First-principles data

At the MACE-MPA-0 (machine-learned potential) level, cubic Co3HfB (No. 221) (remark: without LO-TO splitting) shows a highest-frequency Γ mode without LO–TO splitting of 631 cm-1.
At the HSE06+D3 level, AuPS2 (Cm) (remark: without LO-TO splitting) shows a highest-frequency Γ mode without LO–TO splitting of 694 cm-1.